K₃Se₄Ta (space group Pnma, #62) | hybrid DFT (HSE06) | computed VBM–CBM gap 3.05 eV
potassium aluminum molybdate (KAlMo₂O₈) (space group P3̄m1, #164) | DD-r²SCANH with spin-orbit coupling | computed VBM–CBM gap 7.25 eV